Q: What does RPBE//r2SCAN+rVV10 give for the etch step *Hf + *OH + HCl(g) → *Hf-Cl + H2O(g) (HCl turning OH into H2O) on hydroxylated m-HfO2(-111) with 2.3 terminal OH and 2.3 μ-OH per nm² (surface area of 1.31 nm² per cell) (remark: not checked against measurements; a barrierless path may exist; a lower path may exist; other bonds change too)?
A: The reverse barrier from the adsorbed products is 0.77 eV.

Task: estimate the r2SCAN+rVV10 result for an unsupported monoclinic θ-Al2O3(001) film (C2/m, 6 cation layers) (planes indexed in a 11.8 Å × 2.9 Å × 5.6 Å cell, no surface passivation, after in-plane cell relaxation, using pre-relaxation areas) (remark: not checked against measurements; the film left that phase as it relaxed, and what it became depends on the search).
Answer: cation Bader charge averaged over cation layer 1 on both sides (layer 1 = outermost) 2.48 e, cation Bader charge averaged over cation layer 2 on both sides (layer 1 = outermost) 2.52 e and cation Bader charge averaged over cation layer 3 on both sides (layer 1 = outermost) 2.51 e